Simulation summary

Q: What does r²SCAN+rVV10 give for an antipolar Pbca Hf<sub>0.5</sub>Zr<sub>0.5</sub>O<sub>2</sub> (210) slab in vacuum (8 cation layers) (hkl relative to a 10.0 Å × 5.2 Å × 5.1 Å cell, alternating Hf and Zr cation planes, each surface covered with 3 H<sub>2</sub>O per 73 Å² cell) (remark: not checked against measurements; sensitive to the arrangement of H)?
A: The mean cation Bader charge in cation layer 7 (counted from the face with the higher vacuum level) is 2.68 e and the mean cation Bader charge in cation layer 8 (counted from the face with the higher vacuum level) is 2.65 e.